HSE06 on r²SCAN+rVV10 geometries run on AbA-BcB-CaC-AbA-BcB-CaC stacked 6-layer MoS2, sites lettered from the bottom, anions in capitals (remark: not checked against measurements) finished: contribution of layer 5 from the bottom to the conduction band minimum = 0.00 %, contribution of layer 6 from the bottom to the conduction band minimum = 0.00 %
rev-vdW-DF2 with spin-orbit coupling run on AbA-BcB-CaC-AbA-BcB-CaC stacked 6-layer MoSe2, sites lettered from the bottom, anions in capitals (remark: not checked against measurements) finished: contribution of layer 5 from the bottom to the conduction band minimum = 2 %, contribution of layer 6 from the bottom to the conduction band minimum = 0.00 %